| crystal | space group | case | functional | remark | result |
|---|---|---|---|---|---|
| TaAl8 | I4/mmm | - | PBEsol | - | density of states within about 0.2 eV of the Fermi energy 0.579 states/eV per atom |
| V₂Ta₄C₃N₃ | No. 156 | - | PBEsol | - | average volume per atom 10.2 A^3/atom |
| K4NiP2 | R-3m | - | HSE06 | not the ground state | maximum site-projected spin moment 1.173 μ_B |
| BaSrAgBi | F-43m | - | AM05 | - | enthalpy of formation -0.70 eV per atom |
| CaY₂O₄ | No. 227 | keeping the CaLa₂O₄ lattice | PBEsol | - | avg. NN distance rNN 2.379 Å; ⟨d⟩ from the Y site to its 6 NNs 2.365 Å |
| Ge₃Si₃N₈ | No. 5 | - | PBEsol | doubtful: two programs disagree under PBEsol | enthalpy of formation -0.67 eV per atom |
| Ag₅Si | No. 38 | - | PET-MAD-S 1.6 (machine-learned potential) | - | VRH shear modulus G 25.14 GPa; E_VRH 69.11 GPa; νH 0.374; polycrystalline P-wave velocity 3.672 km/s; polycrystalline transverse sound velocity 1.645 km/s; θD^el 215.3 K |
| RhZn₂Ga | No. 11 | - | r2SCAN | - | lattice parameter a 5.197 Å; b 4.133 Å; length of lattice vector c 5.306 Å; ρ_calc 8.974 g cm⁻³; avg. NN distance rNN 2.498 Å; interaxial angle β in the conventional cell 99.97 deg |
| Mg₂Cd₂S₃Se | No. 160 | keeping the Mg₂Zn₂S₃Se lattice | PBEsol | - | harmonic average of the effective mass of holes over crystal directions 0.465 m0; median optical excitation energy 6.397 eV |
| Mg₆SnAl | No. 123 | - | PBEsol+D3(BJ) | - | density of states within about 0.2 eV of the Fermi energy 0.423 states/eV per atom |
| TaW₂S₄Se₂ | No. 156 | (0001) biaxial strain, ε∥ = +2.25%, ε⊥ = 0 | HSE06+D3(BJ) | - | density of states within about 0.2 eV of the Fermi energy 0.173 states/eV per atom |
| scandium dodecaboride (ScB₁₂) | No. 225 | P = 4.5 GPa | SCAN | - | density of states within about 0.4 eV of the Fermi energy 0.076 states/eV per atom |
| In₂BiSb | No. 115 | - | SevenNet-0+D3(BJ) (machine-learned potential) | - | bulk modulus 39 GPa |
| magnesium acetylide (MgC₂) | No. 136 | +1.6% (001) biaxial strain | MS2 | - | median optical excitation energy 6.983 eV; E_strained − E_unstrained 4.228 meV/atom; average in-plane stress (tensile positive) 3.501 GPa |
| trinickel tetrasulfide (Ni₃S₄) | No. 12 | - | LDA | - | density of states within about 0.2 eV of the Fermi energy 0.547 states/eV per atom |
| Au₅Mn₂Sb | No. 139 | - | PBEsol | - | density of states within about 0.2 eV of the Fermi energy 0.506 states/eV per atom; maximum site-projected spin moment 3.870 μ_B |